First-principles data

compound  symmetry  method  splitting of the top two valence bands [eV]
CsCeS2F  P21/m  r²SCAN+rVV10  0.03
Ba3CoScO6  R-3c  r²SCAN+U  0.00
AcAgCr2O8  P-3m1  DFT (r2SCAN)  0.00
Tb2Ti2O5S2  I4/mmm  DFT (r2SCAN)  0.00
BiLaBa$_{2}$O$_{6}$  R-3  DFT (r2SCAN)  0.00
KNbO3  Pm-3m  DFT (r2SCAN)  0.00
Ca$_{4}$SiP$_{4}$  P-43n  DFT (r2SCAN)  0.00
PbBaSiS$_{4}$  P2$_{1}$/m  r²SCAN+rVV10  0.01